Calculations on In4Ga3P3As4 (R3m) (at 6 GPa) with r2SCAN yield a calculated energy gap of 0.65 eV.
Calculations on platinum zirconium titanium selenide (PtZrTiSe6) (Cm) (lattice parameters set to HfZrTiSe6 values) with HSE06 yield a calculated energy gap of 0.99 eV.
Calculations on WAlO4 (Cmmm) with r2SCAN-L yield a calculated energy gap of 0.00 eV.
With LDA, we obtain for Ge2Bi2S5 (P3m1) (P3m1 site ordering, fraction of unlike pairs = 43%) a calculated energy gap of 0.20 eV.
With HSE12s, we obtain for SrCu4Sn2 (I4/mcm) (+1.2% biaxial strain in the (001) plane) a calculated energy gap of 0.00 eV.
Calculations on Ti2VSi3C6 (P3m1) (uniaxial [11-20] strain of -2%) with HSE06 yield a calculated energy gap of 0.00 eV.
Calculations on the Ti-Co-Pt-Al compound TiCoPtAl (F-43m) (uniaxial [001] strain of -2.4%) with PBEsol yield a calculated energy gap of 0.00 eV.
Calculations on CrCs2ClBr5 (I4mm) (FM state) with r2SCAN+SOC yield a calculated energy gap of 0.00 eV.
With GW (G0W0@r2SCAN), we obtain for lead zinc tin sulfide (Pb2ZnSnS4) (R-3m) (lattice parameters set to Pb2CdSnS4 values) a calculated energy gap of 0.63 eV.
Calculations on beryllium silicon nitride (P3m1) with HSE06@PBE yield a calculated energy gap of 4.29 eV.
With HSE06, we obtain for aluminum tetraoxycarbide (Cmc21) (-1% equibiaxial strain in (001)) a calculated energy gap of 5.22 eV.
Calculations on calcium iridium aluminum oxide (CaIrAlO6) (P-31c) (lattice parameters set to BaIrAlO6 values) with PBEsol0 (remark: doubtful) yield a calculated energy gap of 0.71 eV.